DFT results

Formula	Theory	Remark	Result
TiC on GaN with a 14-plane AlN interlayer (strain +0%, indium in plane no. 3 of the channel)	PBE	planes in order from the GaN	sheet density 20.4 10¹²/cm²; average potential barrier height 2.19 eV; minimum rumpling of a nitride plane 0.58 Å; 2DEG depth 5.86 Å; intersubband energy separation ΔE 0.947 eV
−1%-strained heterostructure on GaN with the barrier sequence (AlN)_11(GaN)_2, a top contact of HfN and In incorporated in channel plane 3	LDA	planes in order from the GaN	sheet density 39.1 10¹²/cm²; minimum rumpling of a nitride plane 0.55 Å; 2DEG depth 5.41 Å; intersubband energy separation ΔE 1.12 eV
TiN on nitride planes Al·Al·Al·Al·Al·Al·Al·Al·Ga on GaN at −2.4% strain, In in channel plane 3	PBE	planes in order from the GaN	sheet density 21.6 10¹²/cm²; average potential barrier height 1.93 eV; minimum rumpling of a nitride plane 0.61 Å; 2DEG depth 5.97 Å; intersubband energy separation ΔE 1.17 eV
+0%-strained GaN heterostructure with four AlN and then three GaN monolayers, a top layer of NbN and indium in plane 2 of the channel	PBEsol	planes in order from the GaN	sheet density 7.56 10¹²/cm²; average potential barrier height 1.30 eV; minimum rumpling of a nitride plane 0.57 Å; 2DEG depth 3.72 Å; intersubband energy separation ΔE 0.796 eV
NbC on nitride planes Al·Al·Al·Ga·Al·Al·Ga·Al·Al·Ga·Al on GaN at −0.5% strain	PBE	planes in order from the GaN	sheet density 2.39 10¹²/cm²; average potential barrier height 1.69 eV; minimum rumpling of a nitride plane 0.59 Å; 2DEG depth 15.6 Å; intersubband energy separation ΔE 0.336 eV